Formula	Symmetry	Case	Method	Remark	m_e* [m_0]
Li4TiO4	Cmcm	+6.75% shear strain between [001] and [010]	PBEsol	doubtful	3.71
trigonal ordered ZnS0.625Se0.375	P3m1, No. 156	-1% uniaxial strain along [1-100]	GLLB-SC	-	0.17
germanium monophosphide (GeP)	-	sheet	GLLB-SC	-	0.27
K2SeBr6	Fm-3m	-1% uniaxial strain along [111]	r2SCAN	doubtful	0.36
MgCd2SnO4	Amm2	-2% uniaxial strain along [010]	optB86b-vdW	-	0.32
monoclinic hafnium(IV) silicate (HfSiO4)	P21, No. 4	-	PBEsol	-	1.19
Sr2TiGeO6	Fm-3m	-	r2SCAN	doubtful	1.64
trigonal ZrSi5C6	P3m1, No. 156	-	r2SCAN	-	0.82
orthorhombic ordered Ge0.25Si0.75O2	Pmmm, No. 47	-1.5% uniaxial strain along [001]	PBEsol	-	0.43
tetragonal barium zirconium titanium oxide (Ba2ZrTiO6)	P4/mmm, No. 123	+2.4% uniaxial strain along [110]	PBE	doubtful	0.74
Pb5ZnS5Se	P2	-	PBEsol	doubtful	0.20
monoclinic lead zirconium titanium oxide (Pb3ZrTi2O9)	Pm, No. 6	-	PBE	doubtful	0.95
cubic calcium gold nitride (Ca2AuN)	Fm-3m, No. 225	at 10 GPa	LAK	-	0.17
Na2La2Zr3O10	I4/mmm	on the lattice of Na2La2Ti3O10	PBEsol	-	0.54
InAlO3	P63/mmc	+2% biaxial strain in the (10-10) plane, other dimensions held	LDA	-	0.26
monoclinic Al4B3P7	Cm, No. 8	+0.5% biaxial strain in the (001) plane	PBE+D3	doubtful	0.33
rhombohedral rubidium bismuth fluoride (RbBiF4)	R-3m, No. 166	-	LDA	doubtful	1.25
monoclinic ordered KCl0.5Br0.5	C2/m, No. 12	-	PBEsol	-	0.40
monoclinic caustic soda	-	+0.75% biaxial strain in the (010) plane	PBE	-	0.48
monoclinic zirconium(IV) bromide (ZrBr4)	P2/c, No. 13	+3% biaxial strain in the (001) plane	GLLB-SC	doubtful	2.80
InGa3S4	P3m1	+1% biaxial strain in the (0001) plane	vdW-DF-cx	-	0.18
monoclinic ordered Hf0.5Zr0.5O2	Pc, No. 7	+0.8% biaxial strain in the (001) plane	r2SCAN	-	2.10
gallium monoselenide (GaSe)	-	sheet	WC	-	0.15
rhombohedral indium scandium zinc oxide (InScZnO4)	R3m, No. 160	-	PBEsol	-	0.26
HfGeO4	I41/a	at 5 GPa	r2SCAN	-	0.79
monoclinic zinc tungsten oxide (ZnWO4)	P2/c, No. 13	+1% biaxial strain in the (001) plane	PBE	-	1.22
matlockite-type SrFCl	-	+3% uniaxial strain along [100], other dimensions held	PBEsol	-	0.56
pyrochlore Lu2Ti2O7	Fd-3m	-	PBEsol	-	0.94
tetragonal strontium hafnium tin oxide (Sr2HfSnO6)	I4/m, No. 87	-1% uniaxial strain along [110]	PBE	-	0.38
HfWO5	I4mm	-	PBE	-	0.46
PdSeO4	C2/c	+3.6% shear strain between [100] and [010]	PBE	-	2.63
hexagonal ordered GaTe0.5Se0.5	P-6m2, No. 187	-3% biaxial strain in the (0001) plane	LDA	-	0.26